When PbSi3Ge4 (space group Pmm2) is calculated with PET-OMAD-S (machine-learned potential), the B_0 is 64 GPa. When SnHfO4 (space group Cmmm) (+1% biaxial strain in the (001) plane, other dimensions held) is calculated with DFT (r2SCAN), the calculated E_g (direct) is 2.881 eV. When Sb2S3 (space group R-3m) (+1.2% biaxial strain in the (0001) plane) is calculated with r2SCAN+D3(BJ), the E_strained − E_unstrained is 2.420 meV/atom and the mean biaxial stress (tension positive) is 1.343 GPa. When Al4CuRu (space group P4/mmm) (-0.75% biaxial strain in the (110) plane) is calculated with DFT (PBE), the volume per atom is 17.0 Å³ per atom. We ran vdW-DF-cx on NiFeP2S6 (space group C2) and found that its volume per atom is 18.4 Å³ per atom. When a 2D sheet of WO2 is calculated with DFT (PBE), the calculated band gap is 1.46 eV. When HgGeSe2 (space group Pmn2_1) is calculated with GW (G0W0 from PBE), the calculated E_g (direct) is 0.857 eV. When ordered Sn0.5Ge0.25Si0.25Se2 (space group Cmm2) is calculated with revPBE, the calculated band gap is 0.00 eV.